Task: estimate the HSE06 ΔSCF on r2SCAN geometries result for a Zn atom (neighbours O at 1.90, 2.04 and 2.12 Å; H at 1.66 Å; nearest metal Ga at 2.79 Å; 1.66 Å from the defect) at an O vacancy holding one H (charge +1; as H on metal; the missing O was bonded to 1 In and 3 Zn; nearest metals Zn at 1.9 Å, Zn at 1.9 Å, Zn at 2.3 Å, In at 2.4 Å and Ga at 3.6 Å) in a-InGaZnO₄ (cooling rate 270 K/ps) (remark: not checked against measurements; a learned potential made the glass; without the cell's charged background, about 0.2 eV higher per unit of positive charge).
Answer: Zn 2p BE shift vs. mean Zn BE of the defect-free film 0.91 eV

Task: estimate the HSE06 ΔSCF on r2SCAN geometries result for the nearest metal to an H on metal at an O vacancy holding two H (charge +2) in amorphous indium zinc oxide with an atomic In:Zn ratio of 1:3 (remark: not checked against measurements; a learned potential made the glass; without the cell's charged background, about 0.2 eV higher per unit of positive charge).
Answer: site-averaged Zn 2p CLS (4 Zn sites, site BE minus mean Zn BE in the defect-free film) 0.49 eV, Zn 2p CLS (min. of 4 Zn sites, site BE minus average Zn BE in the defect-free film) 0.25 eV and Zn 2p core-level shift (CLS) from the mean Zn 2p BE of the defect-free film, maximum across the 4 sites that are Zn 0.93 eV

Task: estimate the r2SCAN ΔSCF result for a Zn atom (neighbours O at 1.91, 1.92 and 2.02 Å; H at 1.74 Å; nearest metal In at 3.12 Å; 1.74 Å from the defect) at an O vacancy holding one H (charge -1; as H on metal; the missing O was bonded to 3 In and 1 Zn; nearest metals Zn at 1.8 Å, In at 1.8 Å, In at 2.2 Å, Zn at 2.9 Å and In at 3.2 Å) in amorphous indium zinc oxide with an atomic In:Zn ratio of 2:1 (remark: not checked against measurements; a learned potential made the glass; it may ionize in a larger cell; metals trap two of the electrons, and in HSE06 such forms are almost never as stable as charge +1; without the cell's charged background, about 0.2 eV higher per unit of positive charge).
Answer: Zn 2p BE shift vs. mean Zn BE of the defect-free film 0.26 eV

Q: What does r2SCAN ΔSCF give for a Zn atom (neighbours O at 1.89, 1.90, 1.95 and 1.98 Å; nearest metal Zn at 2.70 Å; 2.35 Å from the defect) at an O vacancy (charge +2; the missing O was bonded to 2 In and 1 Zn; nearest metals In at 2.2 Å, Zn at 2.4 Å, In at 2.4 Å, In at 3.1 Å and Zn at 3.2 Å) in non-crystalline In–Ga–Zn oxide with [In]:[Ga]:[Zn] = 2:1:1 (remark: not checked against measurements; a learned potential made the glass; without the cell's charged background, about 0.2 eV higher per unit of positive charge)?
A: The Zn 2p BE shift vs. mean Zn BE of the defect-free film is 0.13 eV.

Q: What does LAK ΔSCF on r2SCAN geometries give for a Zn atom (neighbours O at 1.89, 1.91 and 1.98 Å; H at 1.67 Å; nearest metal Zn at 3.06 Å; 1.67 Å from the defect) at interstitial H (charge -1; as H on metal; nearest metals Zn at 1.7 Å, In at 1.9 Å, Zn at 2.7 Å, Ga at 2.9 Å and Zn at 3.4 Å) in non-crystalline In–Ga–Zn oxide with [In]:[Ga]:[Zn] = 1:1:2 (remark: not checked against measurements; a learned potential made the glass; usually not the lowest form at this charge; includes a lasting rearrangement of the glass; without the cell's charged background, about 0.2 eV higher per unit of positive charge)?
A: The Zn 2p BE shift vs. mean Zn BE of the defect-free film is -0.10 eV.

Task: estimate the HSE06 ΔSCF on r2SCAN geometries result for a Zn atom (neighbours O at 1.88, 1.88 and 1.94 Å; nearest metal Zn at 2.78 Å; 2.52 Å from the defect) at an O vacancy (charge +2; the missing O was bonded to 4 Zn; nearest metals Zn at 2.1 Å, Zn at 2.5 Å, Zn at 2.6 Å, Zn at 2.7 Å and Zn at 3.7 Å) in amorphous indium zinc oxide with an atomic In:Zn ratio of 1:5 (remark: not checked against measurements; a learned potential made the glass; includes a lasting rearrangement of the glass; without the cell's charged background, about 0.2 eV higher per unit of positive charge).
Answer: Zn 2p BE shift vs. mean Zn BE of the defect-free film 1.02 eV

Task: estimate the LAK ΔSCF on r2SCAN geometries result for a Zn atom (with a share of the trapped electrons; neighbours O at 1.91, 2.01 and 2.04 Å; nearest metal Ga at 2.50 Å; 3.28 Å from the defect) at interstitial H (charge -1; as a hydroxyl; nearest metals Zn at 2.5 Å, Zn at 2.5 Å, Zn at 2.5 Å, Zn at 2.6 Å and Zn at 3.1 Å) in non-crystalline In–Ga–Zn oxide with [In]:[Ga]:[Zn] = 1:1:4 (remark: not checked against measurements; a learned potential made the glass; metals trap two of the electrons, and in HSE06 such forms are almost never as stable as charge +1; without the cell's charged background, about 0.2 eV higher per unit of positive charge).
Answer: Zn 2p BE shift vs. mean Zn BE of the defect-free film -0.13 eV

Q: What does PBEsol ΔSCF on r2SCAN geometries give for a nearest-neighbor V_O–Ag_Zn pair in ZnO (charge -1, atom: Zn with 3 O at 2.00 to 2.02 Å and 1 Ag at 2.55 Å, 1.8 Å from the defect) (remark: such values missed their lab check, which had only other elements)?
A: The binding-energy shift of the Zn 2p photoemission peak from its position in the defect-free material is -0.17 eV.

Task: estimate the LAK ΔSCF on r2SCAN geometries result for a Zn atom (neighbours O at 1.93, 1.97 and 2.00 Å; H at 1.67 Å; nearest metal Zn at 2.80 Å; 1.67 Å from the defect) at interstitial H (charge -1; as H on metal; nearest metals Zn at 1.7 Å, In at 1.9 Å, Zn at 2.8 Å, Zn at 2.9 Å and Zn at 3.2 Å) in non-crystalline In–Ga–Zn oxide with [In]:[Ga]:[Zn] = 1:3:6 (remark: not checked against measurements; a learned potential made the glass; usually not the lowest form at this charge; without the cell's charged background, about 0.2 eV higher per unit of positive charge).
Answer: Zn 2p BE shift vs. mean Zn BE of the defect-free film 0.12 eV

Q: What does HSE06 ΔSCF on r2SCAN geometries give for a Zn atom (neighbours O at 1.83, 1.90 and 1.92 Å; nearest metal Zn at 2.83 Å; 2.49 Å from the defect) at an O vacancy (charge +2; the missing O was bonded to 2 In and 2 Zn; nearest metals Zn at 1.9 Å, In at 2.2 Å, In at 2.3 Å, Zn at 2.5 Å and In at 3.6 Å) in non-crystalline In–Ga–Zn oxide with [In]:[Ga]:[Zn] = 3:1:2 (remark: not checked against measurements; a learned potential made the glass; without the cell's charged background, about 0.2 eV higher per unit of positive charge)?
A: The Zn 2p BE shift vs. mean Zn BE of the defect-free film is 0.52 eV.

Q: What does LAK ΔSCF on r2SCAN geometries give for a Zn atom (with a share of the trapped electrons; neighbours O at 1.96, 2.01 and 2.07 Å; nearest metal In at 2.59 Å; 3.77 Å from the defect) at an O vacancy holding one H (charge -1; as H on metal; the missing O was bonded to 2 In and 2 Zn; nearest metals Zn at 1.9 Å, In at 1.9 Å, Zn at 2.3 Å, In at 2.6 Å and Zn at 3.7 Å) in non-crystalline In–Ga–Zn oxide with [In]:[Ga]:[Zn] = 2:1:3 (remark: not checked against measurements; a learned potential made the glass; it may ionize in a larger cell; metals trap two of the electrons, and in HSE06 such forms are almost never as stable as charge +1; without the cell's charged background, about 0.2 eV higher per unit of positive charge)?
A: The Zn 2p BE shift vs. mean Zn BE of the defect-free film is 0.09 eV.

Task: estimate the LAK ΔSCF on r2SCAN geometries result for a Zn atom (neighbours O at 1.95, 1.99, 2.01 and 2.19 Å; nearest metal Zn at 2.77 Å; 2.56 Å from the defect) at an O vacancy (charge +2; the missing O was bonded to 2 In, 1 Ga and 1 Zn; nearest metals Ga at 2.0 Å, In at 2.1 Å, In at 2.5 Å, Zn at 2.6 Å and Zn at 3.2 Å) in non-crystalline In–Ga–Zn oxide with [In]:[Ga]:[Zn] = 4:2:3 (remark: not checked against measurements; a learned potential made the glass; without the cell's charged background, about 0.2 eV higher per unit of positive charge).
Answer: Zn 2p BE shift vs. mean Zn BE of the defect-free film 1.03 eV

Q: What does r2SCAN ΔSCF give for a Zn atom (neighbours O at 1.91, 1.99, 1.99 and 2.01 Å; nearest metal Zn at 2.83 Å; 3.65 Å from the defect) at interstitial H (charge +1; as a hydroxyl; nearest metals Zn at 2.5 Å, Zn at 2.5 Å, Zn at 2.5 Å, In at 2.6 Å and In at 2.7 Å) in amorphous In-Ga-Zn oxide (In:Ga:Zn = 2:1:2) (remark: not checked against measurements; a learned potential made the glass; the structure isn't a minimum in HSE06; without the cell's charged background, about 0.2 eV higher per unit of positive charge)?
A: The Zn 2p BE shift vs. mean Zn BE of the defect-free film is -0.07 eV.